Computed values

When the Ir(Si) defect in Si (charge 0, spin 1/2, about C3v symmetry, nucleus: Si with 4 Si at 2.35 to 2.36 Å, 7.62 Å from the atom with the most spin, mean of 3 alike) is calculated with PBEsol on HSE06 geometries, the atomic spin population (Voronoi partitioning) is 0.009 electrons.